First-principles data

Within DFT (PBEsol), P substituting for Al at the Σ3 (112)[1-10] symmetric tilt grain boundary in L12 Al3Sc (0.61 at/nm² of solute) (remark: not checked against measurements) is found to have a ΔE_seg, most stable site, referenced to the like site in bulk Al₃Sc (negative for binding) of -1.10 eV.